| Formula | Symmetry | Case | Theory | Remark | Result |
|---|---|---|---|---|---|
| the reaction NH* + O* → OH* + N* on Sc/Si-terminated ScSi(010) (axes c < a < b) | - | - | optB88-vdW//rev-vdW-DF2 | the same calculation in rev-vdW-DF2 missed its lab check; the program warned about an electronic state; a lower minimum lies just before the saddle | activation barrier from the separately adsorbed reactants 0.22 eV |
| amorphous indium zinc oxide (In:Zn = 1:5 in atomic ratio) with interstitial oxygen | - | at a site where it rests at charge 0 as a peroxide ion, with O bonded to Zn at 2.05 Å, In at 2.39 Å, and O bonded to Zn at 2.03 Å, Zn at 2.22 Å | HSE | a learned potential made the glass; not checked against measurements, and a related check on crystals missed; one site in one model | transition level above valence band (0/-2) 1.51 eV |
| single In atom adsorbed on the bare Ta-terminated θ-TaN(0001) surface | - | unreacted with the surface | RPBE | the same calculation in r2SCAN+rVV10 missed its lab check | binding energy against the free atom (positive if bound) 2.65 eV |
| gas-phase dissociative electron attachment e⁻ + TiCl3(NHtBu) → TiCl3⁻ + NHtBu | - | - | B2GP-PLYP-D3(BJ)//ωB97X-D3(BJ) | not checked against measurements | thermochemical threshold energy at 0 K 1.61 eV |
| TiAl<sub>3</sub> | No. 139 | bound N–vacancy pair, with the vacancy on the Ti site,, N next to 4 Al and 1 Ti | PBEsol on rescaled r2SCAN geometries | not checked against measurements | binding energy of interstitial N to the vacancy (positive if they attract, without zero-point energy) 0.00 eV; binding energy of interstitial N to the vacancy (positive if they attract, with zero-point energy from r2SCAN) 0.01 eV |
| ZrO<sub>2</sub> (polar orthorhombic, No. 29) doped with Sc and V on 6.25% and 6.25% of the cation sites respectively | - | stress-free, one quasi-random Zr28Sc2V2O64 cell | r2SCAN+rVV10 | - | mean static permittivity (at fixed strain) 32.2; static permittivity along the long axis a (at fixed strain) 24.3; static permittivity along b (at fixed strain) 33.4; static permittivity along the polar axis c (at fixed strain) 38.9 |
| amorphous SiO<sub>2</sub> with a surface OH density of 4.1 nm⁻² | - | Ta atom (in a molecule with no bond to the surface; bonded to 5 N) of intact adsorbed Ta(NMe2)5, coverage 0.69 per nm² | HSE06 ΔSCF on r2SCAN+rVV10 geometries | its lab check passed, but had no case like this; one small patch, and a learned potential made the glass; the surface is metastable, as it has a lower form; its calibration, in a metal, may not carry over; at best metastable, as a reacted form is lower; less sure for a transition metal in a compound | core-level Ta 4f7/2 binding energy (from the vacuum level of the adsorbate-free surface, calibrated to one measured line) 29.40 eV |
| amorphous In-Ga-Zn-O (In:Ga:Zn = 5:1:3) | - | Zn atom (neighbours O at 1.97, 2.04, 2.06 and 2.25 Å; H at 1.66 Å; nearest metal Zn at 2.98 Å; 1.66 Å from the defect) at interstitial H (charge -1; as H on metal; nearest metals Zn at 1.7 Å, Ga at 1.7 Å, Zn at 2.8 Å, Zn at 2.9 Å and Ga at 3.1 Å) | r2SCAN ΔSCF | not checked against measurements; a learned potential made the glass; usually not the lowest form at this charge; includes a lasting rearrangement of the glass; without the cell's charged background, about 0.2 eV higher per unit of positive charge | core-level Zn 2p binding-energy shift (relative to its element's mean in the defect-free film) -0.16 eV |
| gaseous GeBr2I2 | - | name: dibromodiiodogermane | ωB97M-V without VV10//ωB97X-D3(BJ) | not checked against measurements | mean static electronic polarizability 21.5 Å³ |
| amorphous HfO<sub>2</sub> with a surface OH density of 6.7 nm⁻² | - | O atom (bonded to 2 H, and to Hf of the surface; donating an H bond to O) of intact adsorbed H2O, coverage 0.84 per nm² | PBEsol ΔSCF on r2SCAN+rVV10 geometries | its lab check passed, but had no case like this; one small patch, and a learned potential made the glass | core-level O 1s binding energy (from the vacuum level of the adsorbate-free surface, calibrated to one measured line) 537.76 eV; core-level O 1s binding-energy shift (relative to the substrate's own line) 3.25 eV |
| clean tungsten (110) surface | - | bis(2,4-dimethylpentadienyl)ruthenium adsorbed, 1.13 nm² cell | optB88-vdW//r2SCAN+rVV10 | not checked against measurements; crowded by its periodic images; the adsorbed molecule has a nearly broken bond | molecular adsorption energy (negative if bound) -4.15 eV |
| amorphous Ga-Zn oxide (Ga:Zn = 1:5) | - | O atom (bonded to 3 Zn; to 4 Zn without the defect; 3.31 Å from the defect) at interstitial H (charge -1; as a hydroxyl; nearest metals Zn at 2.4 Å, Zn at 2.4 Å, Zn at 2.6 Å, Zn at 2.6 Å and Zn at 2.7 Å) | HSE06 on r2SCAN geometries | such values missed their lab check; a learned potential made the glass; metals trap two of the electrons, and in HSE06 such forms are almost never as stable as charge +1; includes a lasting rearrangement of the glass | quadrupole coupling C_Q of ¹⁷O 4.50 MHz |